W2V2S7Se in P3m1
functional: rVV10
DOS within ~0.4 eV of E<sub>F</sub>: 0.242 states/eV per atom
spin polarization near the Fermi level: -28.86 %
highest spin moment of any atom: 0.783 Bohr magnetons

(100) Pb<sub>2</sub>Lu surface in I4/mmm, 7.7 Å slab
functional: HSE06
calculated energy gap: 0.0 eV

CoInAgCu2 in Cmcm
functional: HSE06
remark: doubtful: it includes the strain energy of another functional's geometry
ΔE<sub>f</sub>: 0.0 eV/atom

(100) PtRh<sub>2</sub> surface in I4/mmm, 8.1 Å slab
functional: HSE06
vacuum work function: 4.8 eV

NiAl3 in Pnma, Ag substituting for Ni, 1 in 8
functional: r2SCAN
a: 6.622 Å
b lattice parameter: 7.384 Å
c lattice constant: 4.808 Å
⟨d<sub>NN</sub>⟩ (dopant site, 9-fold coordination): 2.612 Å
relative change in mean atomic volume: 2.619 %

Zr4P3S in R-3m, neutral P-on-S antisite, 32-atom cell
functional: r2SCAN
DOS within ~0.4 eV of E<sub>F</sub>: 0.426 states/eV per atom

LaScPd6 in P4/mmm, neutral Sc-on-La antisite, 32-atom cell, from the pure elements
functional: rev-vdW-DF2
remark: doubtful: it includes the strain energy of another functional's geometry
formation enthalpy: -0.4 eV

Ca2CdI6 in C2/m, neutral I vacancy (next to 2 Ca and 1 Cd), 27-atom cell
functional: TASK
net spin magnetic moment per cell: 1 Bohr magnetons
highest spin moment of any atom: 0.273 Bohr magnetons

IrNiZr in Imma
functional: PET-OMat-S (machine-learned potential)
remark: doubtful: the cell and its end members may not have kept one structure
ΔH<sub>mix</sub> relative to ZrNi<sub>2</sub> (Fd-3m) and ZrIr<sub>2</sub> (Fd-3m): -84.29 meV per atom

Mo<sub>5</sub>WTa in I4mm, Hf<sub>Mo</sub> center (site 1 of 5), 1/25 substitution
functional: r2SCAN
DOS within ~0.4 eV of E<sub>F</sub>: 0.477 states/eV per atom

Ti<sub>4</sub>Sr<sub>4</sub>O<sub>11</sub> in Pmm2
functional: PBEsol+DMFT
maximum long-time d-shell magnetic moment in the paramagnetic phase: 0.183 Bohr magnetons
largest instantaneous d-shell moment m<sub>inst</sub>: 1.273 Bohr magnetons

RbPO3 in P21/c, (001) surface, 12.0 Å film
functional: HSE06
EA: 0.8 eV